## HfZr5Si2O16 in I-4m2
MACE-MPA-0+D3(BJ) (machine-learned potential) results
shear modulus (Hill average): 85.20 GPa
Young's modulus (Hill average): 228.8 GPa
highest zone-centre vibration of the computed cell: 788.1 cm⁻¹
energy of mixing from Zr3SiO8 and Hf3SiO8 in the P-43m structure: 1.459 meV/atom
Poisson's ratio (Hill average): 0.343
longitudinal speed of sound in a polycrystal: 7.660 km/s

## hexagonal RbSrAu₁₀ in P6/mmm
SevenNet-0 (machine-learned potential) results
shear modulus (Hill average): 17.31 GPa
Young's modulus (Hill average): 48.31 GPa
elastic constant C11: 90.04 GPa
elastic constant C12: 56.43 GPa
elastic constant C13: 72.07 GPa
elastic constant C33: 148.3 GPa

## rhombohedral HgZnSSe in R3m
PBEsol results
shear modulus (Hill average): 20.88 GPa
Young's modulus (Hill average): 56.37 GPa
elastic constant C11: 93.74 GPa
elastic constant C12: 47.10 GPa
elastic constant C13: 43.70 GPa

## orthorhombic TiTa₂MoSi₈ in Pmm2
PET-MAD-S 1.6 (machine-learned potential) results
shear modulus (Hill average): 68.63 GPa
Young's modulus (Hill average): 178.9 GPa

## monoclinic In₂Al₂As₃Sb in Pm
PBEsol results
remark: doubtful
shear modulus (Hill average): 28.02 GPa
Young's modulus (Hill average): 72.35 GPa
Poisson's ratio (Hill average): 0.291
Vickers hardness (empirical estimate): 4.232 GPa
longitudinal speed of sound in a polycrystal: 4.408 km/s
transverse speed of sound in a polycrystal: 2.394 km/s

## monoclinic FeTi₂P₂Cl₂ in Cm
PET-OMat-S (machine-learned potential) results
shear modulus (Hill average): 21.72 GPa
Young's modulus (Hill average): 50.08 GPa
Poisson's ratio (Hill average): 0.153
longitudinal speed of sound in a polycrystal: 3.892 km/s
transverse speed of sound in a polycrystal: 2.491 km/s
elastic Debye temperature: 303.9 K

## monoclinic ordered AlP₀.₇₅As₀.₂₅ in Cm
PET-MAD-S 1.6 (machine-learned potential) results
shear modulus (Hill average): 45.56 GPa
Young's modulus (Hill average): 114.0 GPa

## WPdGe in P-62m
PET-OMat-S (machine-learned potential) results
shear modulus (Hill average): 72.32 GPa
Young's modulus (Hill average): 193.5 GPa
elastic constant C11: 283.4 GPa
elastic constant C12: 149.7 GPa
elastic constant C13: 163.8 GPa
elastic constant C33: 264.4 GPa

## hexagonal Ca₂Y₂CAs₂ in P6̄m2
SevenNet-l3i5 (machine-learned potential) results
shear modulus (Hill average): 22.30 GPa
Young's modulus (Hill average): 59.88 GPa
elastic constant C11: 83.24 GPa
elastic constant C12: 56.16 GPa
elastic constant C13: 41.95 GPa
elastic constant C33: 128.1 GPa

## Cs3RbBr2I2 in I4mm
PET-OMat-S (machine-learned potential) results
shear modulus (Hill average): 5.01 GPa
Young's modulus (Hill average): 13.05 GPa
highest zone-centre vibration of the computed cell: 72.88 cm⁻¹
energy of mixing from Cs2BrI and Rb2BrI in the P4/mmm structure: 3.566 meV/atom
Poisson's ratio (Hill average): 0.303
longitudinal speed of sound in a polycrystal: 2.076 km/s

## Hg2ZnTeS2 in Imm2
PET-MAD-S 1.6 (machine-learned potential) results
shear modulus (Hill average): 17.12 GPa
Young's modulus (Hill average): 46.31 GPa
highest zone-centre vibration of the computed cell: 294.9 cm⁻¹
energy of mixing from Hg2ZnTe3 and Hg2ZnS3 in the Imm2 structure: 26.22 meV/atom
Poisson's ratio (Hill average): 0.353
longitudinal speed of sound in a polycrystal: 3.315 km/s

## rhombohedral Sb₂STe₂ in R3m
MACE-MPA-0+D3(BJ) (machine-learned potential) results
shear modulus (Hill average): 19.16 GPa
Young's modulus (Hill average): 50.62 GPa
elastic constant C11: 75.56 GPa
elastic constant C12: 32.16 GPa
elastic constant C13: 37.19 GPa
elastic constant C33: 61.30 GPa